Simulation summary

Crystal, Case, Theory, Remark, Result
monoclinic gallium(III) oxide, "defect pair of a germanium-on-gallium substitution and a titanium-on-gallium substitution, charge +1, spin 1/2, on the Ga site with 4 O at a mean 1.84 Å and the Ga site with 6 O at a mean 2.00 Å, about C1 symmetry, nucleus: Ga with 6 O at 1.93 to 2.07 Å, 3.05 Å from the atom with the most spin", DD-PBE0 on HSE06 geometries, -, e²qQ/h for ⁶⁹Ga 7.49 MHz; site spin magnetisation (Voronoi-cell integration) 0.007 electrons
amorphous In-Zn oxide (In:Zn = 2:1), "O atom (bonded to 4 In; 3.39 Å from the defect) at an O vacancy (charge +2; the missing O was bonded to 3 In and 1 Zn; nearest metals In at 2.0 Å, Zn at 2.4 Å, In at 2.5 Å, In at 2.6 Å and Zn at 3.2 Å)", HSE06 on r2SCAN geometries, "such values missed their lab check; a learned potential made the glass; the sign means little, as η is near 1", C_Q(¹⁷O) 2.01 MHz